Within r2SCAN+rVV10, Pt5Hf4SnS20 in P2/m is found to have a total magnetic moment per atom of 0.00 Bohr magnetons per atom.